Within r2SCAN meta-GGA, Ge2In2STe4 (space group Cm) is found to have a lattice parameter along the a axis of 13.52 Å, a length of lattice vector b of 5.894 Å, a c lattice constant of 9.425 Å, a density ρ of 5.650 g/cm^3, a mean nearest-neighbour (NN) spacing of 2.690 Å and a conventional unit cell angle β of 134.1 degrees.